The reaction S-S + HCl → S-Cl + H-S of one molecule with one S-S bond in amorphous phase of GeS<sub>2</sub> (at one 2.06 Å bond picked for a low transition state, with the attacked S bonded to 1 S and 1 Ge, and the leaving S to 2 S at an angle of 107° to the bond, in the product) was studied in r²SCAN+rVV10 (remark: a learned potential made the glass), where its Bader atomic charge Q of the attacked sulfur centre equals -0.09 e, its net atomic charge of the leaving S from Bader analysis equals 0.04 e, its partial charge (Bader) on the molecule's Cl equals -0.30 e and its Bader effective charge of the H atom that undergoes transfer equals 0.01 e.